Calculated properties

CsSnS3 [P-1] (element: S, site: S2) was studied in the Bethe-Salpeter equation for an X-ray absorption spectrum (on r²SCAN's bands) (remark: at one of S's 3 sites), where its X-ray absorption cross section at the first maximum of the sulfur K edge from the Bethe–Salpeter equation equals 0.27 Mb.